When the reaction 1/2 Cl2(g) → Cl(surface) on Pt(111) surface carrying 15.0 adsorbed chlorine atoms per nm², with no termination before adsorption (in-plane supercell area: 0.80 nm2) is calculated with RPBE//r2SCAN+rVV10 (remark: r2SCAN+rVV10 missed its lab check; a rebuilt layer, which a real surface needn't reach; r2SCAN+rVV10's magnetism here may be an artefact), the avg. reaction energy, zero to current coverage is -0.56 eV and the mean energy change of the reaction on going from 11.2 nm⁻² to this coverage is -0.23 eV.

When TiI3* dissociation into TiI2* and I* on the Si-terminated C49-TiSi2(021) surface (a < c < b) is calculated with optB88-vdW//rev-vdW-DF2 (remark: this method puts whole depositions too far uphill), the energy of reaction with all species adsorbed separately is -0.39 eV.

When N on O's site next to a vacancy of O in HfZrO4 (space group Pc) (polar orthorhombic phase, Hf and Zr in alternate (001) planes, charge 0, spin 1/2, on the O site with 1 Hf and 2 Zr at a mean 2.11 Å and the O site with 2 Hf and 2 Zr at a mean 2.19 Å, about C1 symmetry, nucleus: Zr with 5 O at 2.04 to 2.26 Å and 1 N at 2.07 Å, 3.93 Å from the atom with the most spin) is calculated with HSE06, the f-projected spin magnetization within the atom's PAW sphere is 0.001 electrons.

We ran RPBE on rescaled r2SCAN geometries on a neutral N vacancy in TiAlN2 (space group I41/amd) (removed N referred to the pure element) (remark: not checked against measurements) and found that its defect formation enthalpy ΔH_f is 3.12 eV.

When the WCl4(OH2)⁺ + O + 2e⁻ channel in electron ionization of gaseous WOCl4(OH2) is calculated with PBE0-D3(BJ)//ωB97X-D3(BJ) (remark: not checked against measurements), the 0 K thermochemical threshold energy is 13.48 eV.

When the reaction Si3H8(g) → SiH(SiH3)2* + H* (dissociative adsorption) at neighbouring atoms of two dimers in one row (bare Si and bare Si) on otherwise H-terminated Si(001)-(2×1) (2.36 nm² simulation cell) is calculated with r2SCAN+rVV10 (remark: this method missed its lab check on barriers; the saddle may be that of another motion), the energy barrier measured from the adsorbed state is 0.05 eV, the transition-state energy relative to the separated reactants is -0.42 eV, the activation energy for the back reaction is 2.36 eV and the E_a,overall (largest energy increase from any state to a later one) is 0.05 eV.

When V_O at the 180° domain wall parallel to (100) in the polar orthorhombic Pca2₁ phase of HfO2 (with the tetragonal pattern reversed and the polar layers in register, charge +1, defect at (0.25, 0.75, 0.25) of the non-polar parent's cell, 3-fold O site, one defect per 51 Å² of wall) is calculated with LDA on r2SCAN+rVV10 geometries (remark: not checked against measurements; uncorrected for its images' field, which can attract the wall), the absolute value of the defect energy difference between the two domains is 0.001 eV.

We ran HSE06 on r2SCAN geometries on a Ga atom (bonded to 4 O; 3.93 Å from the defect) at interstitial H (charge -1; as H on metal; nearest metals Zn at 1.7 Å, Zn at 1.7 Å, Ga at 2.8 Å, Zn at 3.4 Å and Ga at 3.5 Å) in amorphous form of InGaZnO4 (remark: such values missed their lab check; a learned potential made the glass; usually not the lowest form at this charge; includes a lasting rearrangement of the glass) and found that its C_Q(⁷¹Ga) is -15.2 MHz.

When a 3-atom Al cluster on TiN(111), with a full layer of O in the places of the next N (unreacted with the surface) is calculated with RPBE (remark: the same calculation in r2SCAN+rVV10 missed its lab check; an idealized termination), the energy of the heaped or upright form less the flat-lying form is 0.21 eV.

When the etch step (*Ge)2SiH2 + H(g) → (*Ge)SiH3 + *Ge• (H• breaking the Si-Ge back bond, from the Si side; once the site has reacted with 1 H2) on Si0.5Ge0.5(100)-(2×1) with one H per dimer atom (initial bond lengths at one Si site: Si–H 1.49 and 1.49 Å, Si–Ge 2.38 and 2.38 Å, cell area 1.22 nm²) is calculated with HSE06-D3(BJ)//r2SCAN+rVV10 with a ωB97M-V cluster correction (remark: not checked against measurements; one random arrangement of the alloy), the product energy with respect to the separated reactants is -1.28 eV.

When the gas-phase reaction Li(NEt2) → LiH + EtN=CHMe is calculated with ωB97M(2)//PBE0-D3(BJ) (remark: not checked against measurements; the saddle lies below the separated products), the enthalpy of activation at 298 K (one step) is 89.1 kJ/mol.

When an isolated pair of neutral Sb and Pb atoms (lowest electronic state found, spin-unrestricted) is calculated with scalar-relativistic r2SCAN (remark: spin-contaminated, so the true ground state's may differ), the net unpaired electron count at an internuclear distance of 0.9 Å is 1.

We ran r2SCAN+rVV10 on the reaction Hf(NMe2)4 → C8H23HfN4* + H* (by C-H scission; Hf(NMe2)4 = tetrakis(dimethylamido)hafnium) at a full inhibitor layer of chlorotrimethylsilane (bound by SiMe3Cl → SiC3H8Cl* + ½ H2; 1.9 per nm²), less one molecule per cell, on Ru (0001), bare (1.57 nm² periodic slab model) (remark: the inhibitors move aside, over an unknown barrier; the reference layer relaxed to a lower form) and found that its length of the reacting C–H bond in the transition-state structure is 1.53 angstrom, its length of the reacting H–Ru bond in the transition-state structure is 1.65 angstrom and its length of the reacting C–Ru bond in the transition-state structure is 2.28 angstrom.

When the gas-phase dissociation AsO2Br⁺ → AsOBr⁺ + O is calculated with ωB97M-V//ωB97X-D3(BJ) (remark: not checked against measurements; unsure, as CCSD(T) disagrees), the dissociation energy D_0 is 1.88 eV.

We ran PBEsol on randomly distributed Zr vacancies in Al3Zr (zirconium trialuminide) (space group I4/mmm) (D0_23 structure, 2.9 defects per 100 lattice sites, i.e. 12% of the Zr sublattice) and found that its DOS at E_F is 0.28 states/(eV atom).

When the W(O)H2⁺ + O + 2e⁻ channel in electron ionization of gaseous WO2H2 is calculated with PBE0-D3(BJ)//ωB97X-D3(BJ) (remark: not checked against measurements), the 0 K thermochemical threshold energy is 15.70 eV.